SiHCl<sub>2</sub> on Si-terminated C54 TiSi<sub>2</sub>(111) with 5.9 preadsorbed I atoms per nm² (surface cell area 1.36 nm²) was studied in rev-vdW-DF2 (remark: the surface itself rearranges; an adsorbed state may be short-lived; the layer has a lower arrangement that the search missed), where its shortest Si-Si bond length at the adsorbate/surface interface equals 2.42 Å, its longest Cl–Si bond in the adsorbed species equals 2.08 Å and its Si–H bond length in the adsorbate equals 1.49 Å.
An S atom (bonded to 2 H, and to Hf of the surface; donating 2 H bonds to O) of intact adsorbed H2S on hydroxylated m-HfO<sub>2</sub>(001) at a bridging OH coverage of 7.6 nm⁻² (at a coverage of 0.95/nm²) was studied in r²SCAN ΔSCF on r²SCAN+rVV10 geometries (remark: its lab check passed, but had no case like this), where its S 2p3/2 core-level binding energy (CLBE, from the surface's pre-adsorption vacuum level, aligned to one measured peak) equals 168.82 eV.
Within PBEsol on r²SCAN geometries, an extra Mg atom in amorphous ZrSiO4 (charge +2, Fermi level at mid-gap, mean over cells' lowest sites) (remark: not checked against measurements; a learned potential made the glass) is found to have an E<sub>sol</sub> (ref. bulk Mg) of -3.49 eV and a solution energy with a gas-phase Mg atom as reference of -5.20 eV.
Within r2SCAN meta-GGA, NaCl-type Al<sub>0.67</sub>Sc<sub>0.33</sub>N with hafnium substituting for 2.08% of the cations and carbon for 2.08% of the anions (zero stress, one Al<sub>31</sub>Sc<sub>16</sub>HfCN<sub>47</sub> special quasirandom structure (SQS)) (remark: the same calculation in r2SCAN+rVV10 missed its lab check) is found to have a total energy relative to the wurtzite structure of 141.9 meV per formula unit.
The etch step (*Ge)2(*GeI)GeI + I(g) → (*Ge)2GeI2 + *GeI• (I• breaking the Ge-Ge dimer bond) on Ge(100)-(2×1):I with one I on each dimer atom (1.28 nm² surface cell) was studied in RPBE//r²SCAN+rVV10 (remark: r2SCAN+rVV10 missed its lab check on barriers; a barrierless path may exist; its electronic state is in doubt; semilocal DFT tends to lower or remove radicals' barriers; the product isn't quite the equation's), where its E<sub>TS</sub> − E<sub>intermediate</sub> for the reverse step equals 0.19 eV.
Within rev-vdW-DF2, an ordered monolayer of the amine C12H27N (R-NH2 → RNH2*, R = dodecyl) on bare α-Al2O3(1-102) (4.11 molecules per nm², 1 per cell) (remark: this kind of calculation missed its lab check) is found to have a SAM thickness (uncoated surface's top atom to molecules' top atom, H atoms excluded) of 12.2 Å.
Within r2SCAN meta-GGA, RuSi (space group Pm-3m) (biaxial tension, ε<sub>xx</sub> = ε<sub>yy</sub>, σ<sub>zz</sub> = 0, z ⊥ (111)) (remark: past the first instability in r2SCAN) is found to have an ε<sub>⊥</sub> at biaxial strain ε<sub>∥</sub> = 18% of -7.7 %, an ε<sub>⊥</sub> at biaxial strain ε<sub>∥</sub> = 20% of -8.0 %, an ε<sub>⊥</sub> at biaxial strain ε<sub>∥</sub> = 22% of -8.3 %, an ε<sub>⊥</sub> at biaxial strain ε<sub>∥</sub> = 24% of -8.5 % and an ε<sub>⊥</sub> at biaxial strain ε<sub>∥</sub> = 26% of -8.7 %.
An In atom (with a share of the trapped electrons; neighbours O at 2.10, 2.14 and 2.30 Å; nearest metal Zn at 2.93 Å; 1.77 Å from the defect) at an O vacancy (charge 0; the missing O was bonded to 1 In and 3 Zn; nearest metals In at 1.8 Å, Zn at 1.9 Å, Zn at 2.1 Å, Zn at 2.7 Å and Zn at 3.7 Å) in amorphous In-Ga-Zn oxide (In:Ga:Zn = 5:1:6) was studied in LAK on r²SCAN geometries (remark: such values missed their lab check, which had only other elements; a learned potential made the glass; the sign means little, as η is near 1), where its ¹¹⁵In nuclear quadrupole coupling constant (C_Q) equals -313 MHz and its quadrupole asymmetry parameter η equals 0.89.
Within rev-vdW-DF2, the band of the umbrella of SiH3 bonded to O (one mode per cell) at the reacting site after the step O-H* + SiH3(NiPr2) → O-SiH3* + HNiPr2 on amorphous SiO<sub>2</sub> with 4.1 OH/nm² (cell area 1.5 nm²) (remark: not checked against measurements; one small patch, and a learned potential made the glass; the product may have lower forms) is found to have an I<sub>IR</sub> per cell (E ⊥ surface) of 2.1 km/mol.
Within r²SCAN ΔSCF on r²SCAN+rVV10 geometries, a surface Ti atom (bonded to 5 N, and to Zn of the adsorbate; level with the adsorbate-free surface's top heavy atom; one of 2 alike) beside the adsorbed product of the step ZnEt2 → ZnEt* + Et* on bare TiN(100) surface (at a coverage of 0.86/nm²) (remark: its lab check passed, but had no case like this; the product may have lower forms) is found to have a XPS chemical shift of Ti 2p3/2 from the substrate component of 0.02 eV, a Ti 2p3/2 core-level shift excluding final-state screening, relative to the same line of the substrate of -0.05 eV and a final-state term of ΔE<sub>B</sub>(Ti 2p3/2) relative to the substrate peak of 0.07 eV.
a shorted capacitor of wurtzite Al0.67Sc0.33N (0001) on Mo(110) and under Al(111) (8 cation planes thick, ordered alloy with zigzag chains of the rarer cation, bcc Mo and fcc Al strained to fit the film, abrupt single-domain model, polarized away from the top interface) was studied in TASK on r²SCAN+rVV10 geometries (remark: the same calculation in HSE06 missed its lab check; an electrode reconstructed), where its conduction-band offset from the electrode Fermi level (P away from the interface) equals 1.33 eV, its E<sub>C</sub> − E<sub>F</sub> at the interface that the polarisation points towards equals 1.81 eV, its hole SBH at the interface on the tail side of the polarization vector equals 2.72 eV and its hole injection barrier at the electrode to which the polarization points equals 2.23 eV.
aqueous [Al(C10H13N2O8)(H2O)] (octahedral, singlet, ligand bound by 2 amine N and 3 carboxyl O, protonated at carboxyl O; ligand, in any protonation state: ethylenediaminetetraacetate) was studied in B3LYP-D4/C-PCM with no outer waters, where its smallest bond length r(Al–O) to a ligand carboxyl group equals 1.853 Å, its greatest interatomic distance between aluminum and a carboxyl oxygen bonded to it equals 1.871 Å, its shortest Al–N(amine) bond length equals 2.059 Å, its longest Al–N bond to the ligand's amino group equals 2.198 Å and its distance between aluminum and the coordinated water oxygen equals 1.891 Å.